The [3-31] step on the (110) surface of tungsten disilicide (WSi2) (C11b structure, unreconstructed, one layer high) was studied in LDA on rescaled PBEsol geometries (remark: not checked against measurements; fitted to a few narrow terraces), where its step-step repulsion coefficient A (in an energy per length of A/w² for terraces of width w) equals 476 meV Å.